Calculated properties

At the GGA-PBEsol level, Li on the Zn site (Li$_\text{Zn}$) in ordered MgZnSi$_{0.5}$Ge$_{0.5}$S$_4$ in #12 (substituted fraction x = 1/4) shows an energy of substitution of -0.01 eV.